First-principles data

r2SCAN+rVV10 gives the reaction Si-C + HBr → Si-Br + H-C of one molecule with one Si-C bond in amorphous SiCN:H with a hydrogen content of 39 at.% (simulation cell Si36N22C28H54) (for one representative 1.89 Å Si–C bond, attacked Si coordinated by 3 N and 1 C, leaving C by 2 H and 2 Si, at 107°, 110° and 115° to the breaking bond) (remark: this method missed its lab check on reaction energies; the glass is a bond-switching model; the molecule splits at another bond first) a Gibbs free energy of reaction at 25 °C with each gas at 1 bar of 1.34 eV, a Gibbs free energy of reaction at 400 °C with each gas at 1 bar of 1.94 eV and a Gibbs free energy of reaction at 900 °C with each gas at 1 bar of 2.72 eV. r2SCAN+rVV10 predicts that the reaction Si-O + H2O → Si-OH + H-O of one molecule with one Si-O bond in phosphosilicate glass with one P to eight Si (modelled as Si32P4O74) (at one 1.65 Å bond picked for a low product, with the attacked Si bonded to 4 O, and the leaving O to 1 P and 1 Si at an angle of 130° to the bond) (remark: this method missed its lab check on reaction energies; the glass is a bond-switching model) has a Gibbs free energy of reaction at 25 °C with each gas at 1 bar of -0.30 eV, a Gibbs free energy of reaction at 400 °C with each gas at 1 bar of 0.35 eV and a Gibbs free energy of reaction at 900 °C with each gas at 1 bar of 1.17 eV.